DFT results

formula & space group & system & functional & remark & 600 K Seebeck coefficient when doped to 1e+18 carriers per cubic centimeter [μV K⁻¹] & 600 K Seebeck coefficient when doped to 1e+19 carriers per cubic centimeter [μV K⁻¹] & 600 K Seebeck coefficient when doped to 1e+20 carriers per cubic centimeter [μV K⁻¹] & 600 K Seebeck coefficient when doped to 1e+21 carriers per cubic centimeter [μV K⁻¹] \\
\hline
YbZn2Sb2 & P-3m1 & holes & r2SCAN+SOC & The undoped crystal's own electrons and holes change the coefficient by 10 μV/K or more up to 10²¹ per cm³ at 300 K, up to 10²¹ at 600 K and up to 10²¹ at 900 K, and the second set's often at heavier doping and lower temperature too. Those values, of which some even have their sign reversed, hang on the overlap, and on giving electrons and holes the same relaxation time. r2SCAN can close a real gap & -63 & -63 & -64 & -70 \\